GaN in P63mc, Sc on Ga's site at the threading mixed (a+c) dislocation, Burgers vector 1/3⟨11-23⟩, line along [0001], glide plane (1-100), lowest core structure found, one defect per 10.4 Å of line / r2SCAN / distance from Sc to its nearest atom (at the core, charge 0): 2.09 Å / Löwdin charge of Sc (at the core, charge 0): 1.27 e / distance of its best site from the core's centre (charge 0): 3.1 Å / excess Voronoi volume of its best site in the clean core (charge 0): 9.9 %
Pd in Fm-3m, cubic, scandium replacing palladium at the pure edge (1/2)⟨110⟩ dislocation, slip vector 1/2⟨110⟩ on (111), line sense along ⟨112⟩, one defect per 9.5 Å of dislocation length / PBEsol / distance from Sc to its nearest atom (in the bulk): 2.74 Å / Löwdin charge of Sc (in the bulk): 0.39 e
an extra Sc atom in fluorosilicate glass (SiOF) with 7% F, charge 0, mean over cells' lowest sites / r2SCAN (remark: this method missed its lab check; the glass is a bond-switching model) / distance from Sc to its nearest atom: 1.89 Å